{"compound": "(100)-oriented BaCl8La2 surface", "space_group": "C2/m", "system": "film thickness 8.4 Å", "method": "PBE+D3(BJ)", "electron affinity [eV]": 3.2}